Calculated properties

r2SCAN+rVV10//rev-vdW-DF2 gives the reaction Ir(EtCp)(chd)* + O* → Ir(EtCp)* + cyclo[CH(O)CHCH2CH2CHCH]* on Ir(100) (chd: 1,3-cyclohexadiene) (remark: this method puts whole depositions too far uphill; an adsorbed state has a lower form, perhaps behind a barrier) a surface reaction energy ΔE, each adsorbate in its own cell of -4.21 eV.